DFT results

Task: estimate the PBEsol on HSE06 geometries result for Cu on Zn's site next to In on Zn's site in wurtzite ZnO (P63mc) (charge +1, spin 1/2, about C1 symmetry).
Answer: sum of Cu atomic spin populations 0.58 electrons, sum of In atomic spin populations 0.00 electrons, sum of O atomic spin populations 0.38 electrons and sum of Zn atomic spin populations 0.04 electrons